{"formula": "Rb3YNp2Te6", "sg": "C2/m", "xc": "r2SCAN+rVV10", "E_form [eV per atom]": -1.51}
{"formula": "Pb3Ca5", "sg": "P63mc, No. 186", "xc": "r²SCAN", "E_form [eV per atom]": -0.69}
{"formula": "Cs4PtAs2", "sg": "R-3m", "xc": "r2SCAN+rVV10", "E_form [eV per atom]": -0.54}
{"formula": "Zn3PuAs3", "sg": "R-3, No. 148", "xc": "r²SCAN", "E_form [eV per atom]": -0.60}
{"formula": "BiRbSeS", "sg": "R3m, No. 160", "xc": "r2SCAN+rVV10", "E_form [eV per atom]": -0.92}
{"formula": "K2Rb3IO6", "sg": "C2/m, No. 12", "xc": "r²SCAN", "E_form [eV per atom]": -1.33}
{"formula": "Ga2AuCa5", "sg": "I4/mcm, No. 140", "xc": "r²SCAN", "E_form [eV per atom]": -0.50}
{"formula": "Ir3PdSi4", "sg": "Pm", "xc": "r²SCAN", "E_form [eV per atom]": -0.72}